First-principles data

Formula	Symmetry	Theory	Formation energy [eV/atom]
cesium lanthanum nickel selenide (CsLa2Ni2Se2)	#166	r2SCAN+rVV10	-1.21
bismuth copper iodide (BiCu3I6)	#162	r2SCAN+rVV10	-0.30
Hg2FeWO6	P-1	r2SCAN+U	-1.38
ZrVF6	P-31m	r2SCAN+U	-3.41